Calculated properties

harmonic transition-state theory on optB88-vdW//rev-vdW-DF2 run on the reaction (CH3)2NNH2* → N(CH3)2* + NH2* on Ru(0001) precovered with 4.9 C2H5 per nm², 1.02 nm² cell (remark: the same calculation in rev-vdW-DF2 missed its lab check on clean surfaces' barriers; the layer has a lower arrangement that the search missed; the barrier may be too high, as the path starts above the reactants' lowest state; the search may have missed a lower arrangement of the layer; may be too fast, as any rise to the separated fragments isn't counted) finished: log10 of the forward rate constant in s⁻¹ at 200 °C = 6.3, log10 of the forward rate constant in s⁻¹ at 300 °C = 7.3, log10 of the forward rate constant in s⁻¹ at 400 °C = 8.0
harmonic transition-state theory on rev-vdW-DF2 run on reaction Ir(EtCp)(chd)* → Ir(cyclo[CH2CHCHCHCHCH])(EtCp)* + H* on Ir(211) precovered with 7.7 NH per nm², 1.82 nm² cell, chd: 1,3-cyclohexadiene (remark: this method missed its lab check on clean surfaces' barriers; an adsorbate's ring lies on the surface, and has nearly left its metal; may be too fast, as any rise to the separated fragments isn't counted) finished: log10 of the forward rate constant in s⁻¹ at 200 °C = 5.2, log10 of the forward rate constant in s⁻¹ at 300 °C = 6.5, log10 of the forward rate constant in s⁻¹ at 400 °C = 7.4
harmonic transition-state theory on RPBE//rev-vdW-DF2 run on CF₃C(O)₂CHC(CF₃)O(ads) → CHC(CF₃)O(ads) + CF₃C(O)O(ads) on Rh(100) finished: log10 of the forward rate constant in s⁻¹ at 200 °C = 8.4, log10 of the forward rate constant in s⁻¹ at 300 °C = 9.3, log10 of the forward rate constant in s⁻¹ at 400 °C = 10.0, common logarithm of the rate constant of the back reaction in s⁻¹ per site, at 300 °C and unit coverages = -5.9
harmonic transition-state theory on optB88-vdW//rev-vdW-DF2 run on the reaction N2H4* → NH2NH* + H* on Mo(110) precovered with 4.5 N(CH3)2 per nm², 1.12 nm² cell (remark: the same calculation in rev-vdW-DF2 missed its lab check on clean surfaces' barriers; the layer rearranges into a higher form than its reference, and a lower one may exist) finished: log10 of the forward rate constant in s⁻¹ at 200 °C = 7.9, log10 of the forward rate constant in s⁻¹ at 300 °C = 8.7, log10 of the forward rate constant in s⁻¹ at 400 °C = 9.2, common logarithm of the rate constant of the back reaction in s⁻¹ per site, at 300 °C and unit coverages = -2.0